DFT results

Crystal & Space group & Case & Functional & Result \\
\hline
YOBr & P4/nmm & - & HSE06 & calculated band-gap energy 5.69 eV \\
Mo2BaAs2 & Immm & - & r²SCAN & theoretical density 7.19 g/cm^3; cohesive energy 4.44 eV/atom; density of states at the Fermi level 0.408 per eV per atom \\
AlN: AlN with 1 B, 1 Sc and 1 H added, and 2 Al removed, in charge state −1, structure 5a7275 & - & - & PBEsol & total energy change from the initial state -1.83 eV \\
CuCo2Ge & P-3m1 & - & r²SCAN & maximum magnetic moment on an individual atom 1.64 μB; magnetisation μ_0M 0.77 T; unsigned degree of spin polarisation at E_F 13 %; energy of the lowest non-ferromagnetic order relative to the ferromagnetic state 22 meV per magnetic atom \\
K4Mo3O10(OH)2 & P1 & - & r²SCAN & total magnetic moment per atom 0.00 μB/atom \\
Ru6CaP4 & P-6m2 & (10-11) surface plane & PET-MAD (on structures that it relaxed, not DFT) & N2 dissociation barrier starting from the gas-phase molecule, with energies and relaxed structures from a machine-learned interatomic potential 0.09 eV; energy barrier for N2(ads) dissociation from a machine learning force field (MLFF), with structures optimised by the same model 1.33 eV \\
ThTeIF & P21/m & - & r2SCAN+D4 & total magnetic moment per atom 0.00 μB/atom \\
La2ThAl4 & Immm & - & r²SCAN & total magnetic moment per atom 0.14 μB/atom \\